Calculated properties

We ran RPBE on B at an interstitial site in the Σ3(111)[1-10] symmetric tilt grain boundary of bcc W (uniaxial tensile strain along the GB normal at 0 K with fixed transverse dimensions, one boron atom per 0.17 nm² of GB, bicrystal of 30 sites, 4.5 Å wide at its narrowest, 14 Å between GBs) (remark: not checked against measurements; usually a few % past an instability) and found that its ideal tensile strength (ITS, max. normal stress) is 41.3 GPa. We ran HSE06 on r2SCAN geometries on cubic Si (silicon) in Fd-3m, no. 227 (uniaxial tension along [111] superimposed on a constant hydrostatic pressure of 8 GPa, other stress components relaxed, stress and strain relative to the hydrostatic state) (remark: not checked against measurements) and found that its ideal tensile strength estimated at the r2SCAN peak strain is 32.5 GPa. When a periodically ordered alloy containing 1 Sb_N per 8 N lattice sites in AlN (aluminum nitride) in P63mc, no. 186 (wurtzite phase, neutral Al8N7Sb cell with P3m1 symmetry, under uniaxial tensile stress in the [0001] direction) is calculated with HSE06 on r2SCAN geometries (remark: not checked against measurements; earlier instabilities weren't tested), the ideal tensile strength estimated at the r2SCAN peak strain is 22.0 GPa.